DFT results

Crystal & Space group & Case & Method & H adsorption energy (HSE06+D4) [eV] \\
\hline
InTiSBr5 & P-1 & (001) surface & the study of adsorption in HSE06+D4 (starting from r2SCAN+rVV10's structures) & -0.11 \\